Relaxed structures from a DFT study of B on Si's site at the C core of the 30° Shockley partial in SiC (F-43m)

They can include metastable forms and reference structures, such as a clean host or a free molecule. Learned potentials proposed many of the starting structures, and made any amorphous part.

The defect in the dipole's cell (BC288Si287, charge -1), relaxed in r2SCAN:
576
Lattice="16.4965 -15.1155 0.7512 15.6266 15.1155 -0.6638 0 0 12.3218" pbc="T T T"
C 9.608 7.228 -0.273
Si 20.35 5.362 -0.167
C 20.337 7.24 -0.172
Si 11.406 7.853 -0.189
Si 22.12 7.91 -0.228
C 11.425 9.748 -0.168
C 16.855 2.199 -0.055
Si 13.269 2.82 -0.091
Si 18.619 2.836 -0.08
C 13.222 4.708 -0.142
C 18.577 4.719 -0.124
Si 15.005 5.336 -0.122
C 14.989 7.224 -0.132
Si 16.773 7.851 -0.128
C 16.777 9.737 -0.103
Si 13.223 10.371 -0.107
Si 18.562 10.359 -0.123
C 18.572 12.245 -0.071
Si 11.659 0.286 0.041
Si 16.934 0.312 0.031
C 13.27 12.262 -0.037
Si 15.071 12.898 -0.018
C 9.969 -0.383 0.116
Si 9.951 -2.296 0.232
Si 20.631 -2.186 0.179
C 22.519 -5.333 0.318
C 24.321 -2.759 0.334
B 8.258 -4.791 0.381
Si 24.315 -4.681 0.387
C 8.262 -3.121 0.363
C 6.573 -5.351 0.452
Si 4.715 -2.244 0.548
Si 26.15 -2.171 0.653
C 4.739 -0.343 0.659
Si 3.054 0.314 0.744
C 31.684 -0.321 0.844
Si 29.93 0.319 0.896
C 3.239 2.207 0.913
C 26.304 -0.283 0.954
Si 5.063 2.81 0.974
Si 26.522 2.902 1.136
C 5.099 4.708 1.058
C 26.543 4.771 1.168
Si 6.905 5.315 1.19
Si 8.709 7.872 1.241
C 7.377 -0.531 1.257
C 8.784 2.137 1.317
C 24.751 2.351 1.256
C 10.525 4.698 1.329
Si 22.996 5.402 1.284
C 22.983 7.26 1.294
Si 10.563 2.802 1.384
Si 21.272 2.852 1.4
C 15.905 4.711 1.427
C 21.237 4.732 1.364
Si 12.314 5.332 1.381
Si 17.681 5.343 1.416
C 12.305 7.224 1.365
C 17.663 7.225 1.407
Si 14.095 7.851 1.405
Si 19.443 7.856 1.375
C 14.109 9.742 1.432
C 19.448 9.732 1.393
Si 15.899 10.369 1.447
C 23.088 -0.308 1.491
C 14.18 2.194 1.473
C 19.516 2.207 1.465
Si 15.951 2.826 1.473
C 15.936 12.259 1.509
Si 17.726 12.891 1.496
C 12.523 -0.327 1.619
C 17.844 -0.317 1.583
Si 9 0.252 1.569
Si 14.275 0.307 1.582
Si 19.599 0.323 1.55
Si 24.727 0.533 1.591
C 14.402 -12.901 1.692
Si 16.186 -12.272 1.671
C 16.23 -10.381 1.731
Si 18.017 -9.756 1.742
Si 16.213 -4.719 1.738
C 16.171 -2.834 1.688
Si 12.597 -2.215 1.704
Si 17.939 -2.202 1.683
Si 12.686 -9.731 1.779
C 12.688 -7.854 1.796
C 18.031 -7.864 1.765
Si 14.459 -7.229 1.765
Si 19.818 -7.239 1.8
C 9.065 -5.334 1.808
C 14.442 -5.346 1.752
C 19.81 -5.347 1.781
Si 10.838 -4.737 1.794
Si 21.596 -4.712 1.829
C 10.851 -2.854 1.78
C 21.556 -2.822 1.764
Si 7.375 -2.35 1.816
Si 23.333 -2.156 1.785
C 23.415 -7.887 1.919
Si 9.12 -7.196 1.873
C 25.22 -5.33 1.964
Si 5.617 -4.769 1.98
C 5.591 -2.896 2.039
Si 27.027 -4.726 2.112
Si 5.808 0.253 2.113
C 27.067 -2.832 2.188
Si 28.886 -2.214 2.263
C 2.191 -0.328 2.277
Si 0.446 0.314 2.327
C 29.03 -0.32 2.415
Si 27.297 0.328 2.504
C 5.993 2.144 2.504
C 27.377 2.229 2.645
Si 25.655 5.404 2.725
Si 7.818 2.737 2.78
Si 23.89 2.955 2.824
C 7.814 4.661 2.766
C 23.875 4.804 2.814
Si 9.607 5.317 2.841
C 9.609 7.227 2.808
Si 22.099 7.874 2.846
C 22.164 2.227 2.94
C 13.22 4.706 2.939
Si 20.345 5.354 2.912
C 14.99 7.224 2.948
C 20.325 7.231 2.908
Si 11.405 7.854 2.892
C 11.422 9.751 2.913
Si 22.223 0.336 3.041
C 11.483 2.182 2.967
C 16.856 2.198 3.024
Si 13.265 2.817 2.991
Si 18.619 2.833 2.999
C 18.575 4.716 2.955
Si 15.004 5.336 2.959
Si 16.774 7.853 2.951
C 16.785 9.741 2.975
Si 13.22 10.372 2.974
Si 18.574 10.365 2.951
C 13.261 12.265 3.047
C 18.604 12.257 3.007
C 15.19 -0.321 3.127
C 20.486 -0.309 3.118
Si 11.581 0.298 3.133
Si 16.943 0.312 3.109
Si 15.061 12.897 3.064
C 17.06 -12.904 3.201
Si 18.858 -12.278 3.212
C 13.507 -2.84 3.243
C 18.853 -2.832 3.249
Si 15.265 -2.207 3.215
C 9.791 -0.346 3.217
Si 13.528 -12.262 3.252
C 13.565 -10.373 3.303
C 18.905 -10.385 3.283
Si 20.702 -9.767 3.338
Si 15.344 -9.747 3.28
C 15.352 -7.86 3.301
Si 11.79 -7.227 3.345
Si 17.132 -7.234 3.301
C 11.767 -5.354 3.329
C 17.117 -5.347 3.287
Si 13.534 -4.723 3.287
Si 18.898 -4.72 3.304
Si 9.939 -2.226 3.31
Si 20.627 -2.193 3.264
C 20.721 -7.867 3.355
C 10.021 -7.848 3.396
Si 22.516 -7.24 3.431
C 22.521 -5.33 3.398
Si 8.223 -4.739 3.406
C 24.331 -2.749 3.41
C 6.457 -5.373 3.533
Si 24.318 -4.677 3.467
C 8.178 -2.82 3.451
Si 4.776 -2.251 3.619
Si 26.18 -2.183 3.731
C 4.949 -0.353 3.715
Si 3.152 0.298 3.806
C 31.656 -0.322 3.93
C 26.42 -0.315 4.046
Si 29.908 0.32 3.987
Si 24.774 0.532 3.956
C 3.262 2.196 3.987
Si 5.076 2.803 4.046
C 5.105 4.705 4.13
Si 26.535 2.911 4.22
C 26.546 4.78 4.247
C 24.78 2.345 4.342
Si 6.907 5.315 4.266
Si 8.709 7.872 4.321
C 8.752 2.124 4.417
C 10.518 4.692 4.412
C 21.234 4.731 4.445
Si 22.993 5.397 4.372
C 12.304 7.222 4.445
C 22.981 7.259 4.374
C 19.512 2.206 4.545
Si 10.552 2.793 4.472
Si 21.268 2.85 4.484
C 15.905 4.71 4.507
Si 12.311 5.328 4.462
Si 17.68 5.34 4.496
C 17.659 7.223 4.488
Si 14.095 7.85 4.485
Si 19.436 7.85 4.459
C 14.11 9.741 4.51
C 19.432 9.728 4.483
Si 15.9 10.368 4.525
C 23.197 -0.271 4.596
Si 14.281 0.307 4.644
Si 19.588 0.321 4.64
C 14.183 2.195 4.551
Si 15.953 2.825 4.552
C 15.938 12.259 4.583
Si 17.728 12.893 4.567
C 12.532 -0.328 4.667
C 17.836 -0.318 4.668
C 14.394 -12.9 4.774
Si 16.18 -12.27 4.752
C 16.228 -10.379 4.812
Si 18.015 -9.752 4.823
C 18.03 -7.861 4.845
Si 14.458 -7.228 4.846
C 14.437 -5.345 4.832
Si 16.211 -4.719 4.819
C 10.854 -2.858 4.835
C 16.168 -2.834 4.77
C 21.573 -2.809 4.843
Si 12.604 -2.215 4.772
Si 17.936 -2.203 4.766
Si 8.929 0.255 4.822
Si 12.689 -9.728 4.86
C 12.686 -7.85 4.877
Si 19.819 -7.236 4.881
C 9.12 -5.379 4.941
C 19.813 -5.342 4.862
Si 10.88 -4.739 4.876
Si 21.602 -4.704 4.909
Si 23.363 -2.138 4.872
C 23.416 -7.887 4.998
Si 9.134 -7.241 4.951
C 25.219 -5.33 5.045
Si 5.582 -4.771 5.095
Si 7.341 -2.304 5.097
Si 27.025 -4.726 5.197
C 5.579 -2.903 5.15
C 27.061 -2.833 5.282
C 2.204 -0.325 5.321
Si 28.879 -2.208 5.351
Si 0.453 0.314 5.383
Si 5.723 0.284 5.367
C 29.006 -0.313 5.519
Si 27.25 0.342 5.604
C 5.957 2.175 5.604
C 7.342 -0.494 5.682
C 27.376 2.236 5.731
C 7.808 4.671 5.849
Si 25.653 5.397 5.812
Si 7.798 2.755 5.872
Si 23.895 2.912 5.894
C 23.879 4.781 5.89
Si 9.605 5.321 5.923
C 9.609 7.229 5.888
Si 22.095 7.862 5.933
C 11.5 2.185 6.045
C 22.16 2.227 6.016
C 13.224 4.71 6.019
C 18.573 4.714 6.037
Si 15.005 5.337 6.039
Si 20.342 5.349 5.994
C 14.989 7.224 6.029
C 20.323 7.226 5.989
Si 11.406 7.853 5.972
Si 16.771 7.851 6.033
C 11.426 9.749 5.993
Si 18.556 10.36 6.038
Si 22.257 0.346 6.103
C 16.853 2.197 6.106
Si 13.272 2.824 6.07
Si 18.617 2.832 6.081
C 16.775 9.737 6.057
Si 13.224 10.371 6.054
C 18.572 12.246 6.09
C 13.27 12.263 6.124
Si 15.071 12.897 6.143
C 15.174 -0.32 6.211
C 20.502 -0.303 6.182
Si 11.666 0.297 6.202
Si 16.934 0.311 6.192
C 17.063 -12.905 6.275
Si 13.526 -12.262 6.336
Si 18.862 -12.278 6.286
C 13.498 -2.836 6.327
C 18.855 -2.83 6.327
Si 15.26 -2.206 6.297
Si 20.63 -2.187 6.339
C 9.974 -0.364 6.277
C 13.564 -10.373 6.385
C 18.907 -10.386 6.358
Si 20.704 -9.77 6.415
Si 15.343 -9.747 6.362
C 15.352 -7.859 6.382
C 20.722 -7.87 6.434
Si 11.792 -7.227 6.43
Si 17.132 -7.234 6.382
C 11.771 -5.348 6.422
C 17.117 -5.346 6.368
Si 13.538 -4.72 6.374
Si 18.899 -4.718 6.384
Si 9.987 -2.257 6.391
C 10.018 -7.847 6.49
Si 22.516 -7.243 6.511
C 22.519 -5.333 6.479
Si 8.255 -4.817 6.527
Si 24.315 -4.68 6.548
C 8.273 -2.996 6.522
C 24.321 -2.759 6.495
C 6.464 -5.391 6.614
Si 4.712 -2.239 6.708
Si 26.15 -2.171 6.814
C 4.737 -0.34 6.819
Si 3.051 0.315 6.905
C 31.684 -0.321 7.005
C 26.304 -0.283 7.115
Si 29.93 0.319 7.057
C 3.237 2.209 7.074
Si 5.06 2.816 7.136
C 5.099 4.712 7.219
Si 26.521 2.904 7.299
C 26.541 4.774 7.333
C 7.37 -0.506 7.42
C 24.751 2.351 7.418
Si 6.905 5.316 7.351
Si 22.995 5.394 7.449
Si 8.709 7.872 7.402
C 8.786 2.143 7.479
Si 10.565 2.806 7.546
C 10.526 4.701 7.49
C 21.236 4.73 7.526
Si 12.315 5.333 7.543
C 12.306 7.225 7.526
C 22.982 7.257 7.457
Si 19.438 7.851 7.542
C 14.18 2.195 7.634
C 19.515 2.205 7.626
Si 15.951 2.825 7.635
Si 21.272 2.849 7.562
C 15.904 4.711 7.588
Si 17.68 5.341 7.578
C 17.66 7.224 7.568
Si 14.096 7.852 7.567
C 14.11 9.742 7.594
C 19.435 9.731 7.561
Si 15.9 10.369 7.61
C 17.844 -0.318 7.744
C 23.088 -0.308 7.652
Si 9.001 0.263 7.734
Si 14.277 0.308 7.744
Si 19.599 0.321 7.712
C 15.936 12.259 7.67
Si 17.726 12.891 7.659
Si 16.185 -12.271 7.832
C 16.17 -2.834 7.849
Si 17.939 -2.203 7.845
C 12.524 -0.326 7.78
Si 24.727 0.533 7.753
C 14.401 -12.9 7.853
C 16.23 -10.381 7.891
Si 18.017 -9.755 7.903
Si 12.686 -9.731 7.941
C 18.03 -7.864 7.926
Si 14.458 -7.229 7.927
C 14.439 -5.346 7.915
C 19.809 -5.347 7.942
Si 16.212 -4.719 7.9
C 10.853 -2.853 7.943
C 21.556 -2.822 7.925
Si 12.604 -2.213 7.868
Si 23.333 -2.156 7.946
C 12.686 -7.852 7.959
Si 19.818 -7.24 7.961
Si 10.88 -4.736 7.983
Si 21.596 -4.712 7.99
Si 7.363 -2.311 8.008
C 23.416 -7.886 8.08
Si 9.134 -7.239 8.064
C 9.12 -5.375 8.082
C 25.221 -5.33 8.125
Si 5.585 -4.766 8.175
C 5.591 -2.894 8.198
Si 27.028 -4.725 8.273
C 27.067 -2.832 8.349
Si 5.801 0.267 8.275
Si 28.886 -2.214 8.424
C 2.192 -0.327 8.439
Si 0.445 0.314 8.488
C 29.031 -0.32 8.576
Si 27.297 0.328 8.664
C 5.99 2.15 8.665
C 27.377 2.229 8.806
Si 7.817 2.739 8.943
C 7.814 4.662 8.928
Si 25.655 5.403 8.9
Si 23.89 2.955 8.987
C 23.875 4.805 8.978
Si 9.607 5.318 9.003
C 9.609 7.228 8.969
Si 22.099 7.873 9.018
C 11.482 2.182 9.128
C 22.164 2.227 9.102
C 13.22 4.706 9.1
C 18.575 4.716 9.117
Si 15.004 5.336 9.121
Si 20.345 5.354 9.075
C 14.99 7.224 9.11
C 20.326 7.231 9.069
Si 11.405 7.854 9.053
Si 16.775 7.853 9.115
C 16.786 9.741 9.14
C 11.422 9.751 9.074
Si 13.22 10.372 9.136
Si 18.576 10.366 9.125
Si 22.223 0.336 9.202
C 16.856 2.198 9.186
Si 13.265 2.817 9.153
Si 18.619 2.834 9.161
C 13.261 12.265 9.208
C 18.604 12.258 9.169
Si 15.061 12.897 9.225
C 15.19 -0.321 9.289
C 20.486 -0.309 9.28
Si 11.582 0.297 9.296
Si 16.943 0.312 9.271
C 17.06 -12.904 9.362
Si 13.528 -12.262 9.413
Si 18.858 -12.277 9.374
C 18.905 -10.385 9.444
Si 15.344 -9.747 9.441
C 17.118 -5.347 9.448
C 13.507 -2.84 9.408
C 18.853 -2.832 9.41
Si 15.266 -2.207 9.378
Si 20.627 -2.193 9.425
C 9.791 -0.347 9.377
C 13.565 -10.373 9.464
Si 20.702 -9.766 9.5
C 15.352 -7.86 9.462
C 20.721 -7.867 9.516
Si 11.791 -7.227 9.515
Si 17.132 -7.234 9.462
C 11.771 -5.354 9.512
Si 13.537 -4.723 9.46
Si 18.898 -4.72 9.465
Si 9.94 -2.228 9.481
C 10.023 -7.849 9.583
Si 22.516 -7.24 9.592
C 22.521 -5.329 9.559
Si 24.318 -4.677 9.628
C 8.178 -2.82 9.617
C 24.331 -2.749 9.571
C 6.457 -5.373 9.697
Si 8.223 -4.74 9.663
Si 4.777 -2.25 9.789
Si 26.18 -2.183 9.892
C 4.95 -0.353 9.875
Si 3.152 0.299 9.968
C 31.656 -0.322 10.091
Si 29.908 0.32 10.148
Si 24.774 0.532 10.117
C 3.262 2.196 10.148
C 26.42 -0.315 10.207
Si 5.076 2.802 10.21
C 5.105 4.704 10.293
Si 26.536 2.91 10.383
C 26.548 4.776 10.413
Si 6.907 5.314 10.428
C 24.78 2.345 10.503
Si 22.994 5.405 10.537
C 22.982 7.262 10.538
Si 8.708 7.872 10.482
C 8.75 2.119 10.578
Si 10.549 2.789 10.633
Si 21.268 2.853 10.646
C 10.517 4.689 10.573
C 21.235 4.733 10.607
Si 12.31 5.327 10.623
C 12.303 7.221 10.606
C 17.663 7.224 10.65
Si 14.095 7.85 10.646
Si 19.443 7.855 10.625
C 14.182 2.194 10.712
C 19.512 2.207 10.707
Si 15.952 2.825 10.714
C 15.906 4.711 10.668
Si 17.682 5.342 10.658
C 14.109 9.741 10.672
C 19.448 9.73 10.651
Si 15.9 10.368 10.688
C 15.938 12.259 10.744
Si 17.729 12.893 10.73
C 12.531 -0.331 10.828
C 17.836 -0.317 10.829
C 23.197 -0.271 10.757
Si 14.279 0.306 10.806
Si 19.588 0.323 10.802
C 14.394 -12.9 10.934
Si 16.18 -12.27 10.914
C 16.169 -2.834 10.932
Si 12.598 -2.219 10.937
Si 17.936 -2.202 10.927
C 16.228 -10.38 10.972
Si 18.015 -9.752 10.984
Si 12.69 -9.728 11.022
C 12.689 -7.852 11.041
C 18.031 -7.861 11.006
Si 14.46 -7.228 11.009
Si 19.819 -7.236 11.042
C 14.442 -5.346 10.997
C 19.813 -5.342 11.023
Si 16.213 -4.719 10.981
C 10.852 -2.86 10.999
C 21.573 -2.808 11.004
Si 23.363 -2.138 11.033
Si 8.926 0.243 10.987
Si 9.121 -7.197 11.144
Si 10.841 -4.742 11.066
Si 21.603 -4.704 11.071
C 23.416 -7.888 11.159
C 9.072 -5.34 11.213
C 25.219 -5.33 11.206
Si 5.618 -4.774 11.291
C 5.577 -2.905 11.311
Si 7.353 -2.345 11.29
Si 27.025 -4.726 11.358
C 27.061 -2.833 11.443
Si 28.879 -2.208 11.512
C 2.204 -0.325 11.483
Si 0.453 0.314 11.544
Si 5.731 0.271 11.529
C 29.006 -0.314 11.68
C 7.347 -0.519 11.846
Si 27.25 0.34 11.765
C 5.96 2.167 11.764
C 27.377 2.233 11.893
Si 7.799 2.751 12.033
C 7.808 4.668 12.01
Si 25.652 5.403 11.973
Si 23.895 2.914 12.055
C 23.88 4.783 12.051
Si 9.605 5.319 12.084
C 11.496 2.178 12.206
C 22.16 2.229 12.177
C 20.503 -0.303 12.343
Si 22.257 0.348 12.264
C 17.063 -12.905 12.436
Si 18.862 -12.279 12.448
C 15.174 -0.319 12.372
Si 13.527 -12.262 12.497
C 13.566 -10.374 12.546
C 18.907 -10.386 12.519
Si 15.344 -9.748 12.523
C 15.354 -7.86 12.543
Si 17.133 -7.234 12.543
C 17.12 -5.346 12.529
Si 13.534 -4.721 12.535
Si 18.9 -4.718 12.545
C 13.498 -2.836 12.488
C 18.856 -2.83 12.488
Si 15.259 -2.206 12.458
Si 20.704 -9.771 12.577
C 20.722 -7.871 12.595
Si 11.788 -7.224 12.592
C 11.773 -5.349 12.584
C 10.02 -7.848 12.652
Si 22.516 -7.243 12.672
